{"compound": "BiV2F9", "space_group": "P321", "method": "PET-OMat-S (machine-learned potential)", "remark": "doubtful: it relaxed to a cell whose proportions differ from the given one's by over 8%; without LO-TO splitting", "highest-frequency Γ mode without LO–TO splitting [cm^-1]": 613}
{"compound": "rhombohedral BiRbSTe", "space_group": "#160", "method": "optPBE-vdW", "remark": "without LO-TO splitting", "highest-frequency Γ mode without LO–TO splitting [cm^-1]": 198}
{"compound": "tetragonal Ni₄EuSb₂", "space_group": "#140", "method": "DFT (PBEsol)", "remark": "without LO-TO splitting", "highest-frequency Γ mode without LO–TO splitting [cm^-1]": 270}
{"compound": "hexagonal Al₃Ti₅C", "space_group": "#193", "method": "PET-OMAD-S (machine-learned potential)", "remark": "without LO-TO splitting", "highest-frequency Γ mode without LO–TO splitting [cm^-1]": 695}
{"compound": "tetragonal Al₄CoRh₂", "space_group": "#123", "method": "DFT (PBEsol)", "remark": "without LO-TO splitting", "highest-frequency Γ mode without LO–TO splitting [cm^-1]": 391}
{"compound": "tetragonal CdCs₂GeO₄", "space_group": "#82", "method": "DFT (PBEsol)", "remark": "without LO-TO splitting", "highest-frequency Γ mode without LO–TO splitting [cm^-1]": 734}
{"compound": "tetragonal Ru₄Cr", "space_group": "#87", "method": "MACE-MPA-0 (machine-learned potential)", "remark": "without LO-TO splitting", "highest-frequency Γ mode without LO–TO splitting [cm^-1]": 187}
{"compound": "orthorhombic Pb₂GeMgTe₄", "space_group": "#65", "method": "PET-OMat-S (machine-learned potential)", "remark": "without LO-TO splitting", "highest-frequency Γ mode without LO–TO splitting [cm^-1]": 151}
{"compound": "orthorhombic BiNiBa₄O₈", "space_group": "#65", "method": "SevenNet-0 (machine-learned potential)", "remark": "without LO-TO splitting", "highest-frequency Γ mode without LO–TO splitting [cm^-1]": 551}
{"compound": "tetragonal TaHfGe", "space_group": "#139", "method": "MACE-MPA-0 (machine-learned potential)", "remark": "without LO-TO splitting", "highest-frequency Γ mode without LO–TO splitting [cm^-1]": 225}
{"compound": "tetragonal ZrAu₃NaTe₄", "space_group": "#111", "method": "DFT (PBEsol)", "remark": "without LO-TO splitting", "highest-frequency Γ mode without LO–TO splitting [cm^-1]": 233}
{"compound": "Li2CdSiSe2Te2", "space_group": "Fmm2", "method": "DFT (r2SCAN)", "remark": "without LO-TO splitting", "highest-frequency Γ mode without LO–TO splitting [cm^-1]": 407}
{"compound": "monoclinic Ta₂VSe₄", "space_group": "#12", "method": "PET-OMat-S (machine-learned potential)", "remark": "without LO-TO splitting", "highest-frequency Γ mode without LO–TO splitting [cm^-1]": 264}
{"compound": "cubic Al₄Rh₃Pt", "space_group": "#229", "method": "hybrid DFT (HSE06)", "remark": "without LO-TO splitting", "highest-frequency Γ mode without LO–TO splitting [cm^-1]": 325}
{"compound": "trigonal TiTa₂VN₄", "space_group": "#156", "method": "MACE-MPA-0 (machine-learned potential)", "remark": "without LO-TO splitting", "highest-frequency Γ mode without LO–TO splitting [cm^-1]": 515}
{"compound": "monoclinic C₆H₃F₃", "space_group": "#15", "system": "at 6 GPa", "method": "SevenNet-l3i5+D3(BJ) (machine-learned potential)", "remark": "doubtful: it relaxed to a cell whose proportions differ from the given one's by over 8%; without LO-TO splitting", "highest-frequency Γ mode without LO–TO splitting [cm^-1]": 3316}
{"compound": "monoclinic C₁₂H₁₂S₄", "space_group": "#14", "system": "at 2 GPa", "method": "SevenNet-0+D3(BJ) (machine-learned potential)", "remark": "without LO-TO splitting", "highest-frequency Γ mode without LO–TO splitting [cm^-1]": 3001}
{"compound": "tetragonal PbHfMg₂", "space_group": "#123", "method": "MACE-MPA-0 (machine-learned potential)", "remark": "without LO-TO splitting", "highest-frequency Γ mode without LO–TO splitting [cm^-1]": 243}
{"compound": "PtAg5", "space_group": "P-62m", "method": "MACE-MPA-0 (machine-learned potential)", "remark": "without LO-TO splitting", "highest-frequency Γ mode without LO–TO splitting [cm^-1]": 158}
{"compound": "TiAl5TaRe2", "space_group": "Cm", "method": "PET-OMat-S (machine-learned potential)", "remark": "without LO-TO splitting", "highest-frequency Γ mode without LO–TO splitting [cm^-1]": 357}
{"compound": "Ba2AsH", "space_group": "P4/nmm", "method": "PET-OMat-S (machine-learned potential)", "remark": "without LO-TO splitting", "highest-frequency Γ mode without LO–TO splitting [cm^-1]": 884}
{"compound": "hexagonal SnAgU", "space_group": "#194", "method": "SevenNet-l3i5 (machine-learned potential)", "remark": "without LO-TO splitting", "highest-frequency Γ mode without LO–TO splitting [cm^-1]": 149}
{"compound": "rhombohedral SrB₂PbS₆", "space_group": "#148", "method": "MACE-MPA-0 (machine-learned potential)", "remark": "without LO-TO splitting", "highest-frequency Γ mode without LO–TO splitting [cm^-1]": 683}
{"compound": "monoclinic CsSiH", "space_group": "#11", "method": "DFT (PBEsol)", "remark": "without LO-TO splitting", "highest-frequency Γ mode without LO–TO splitting [cm^-1]": 1846}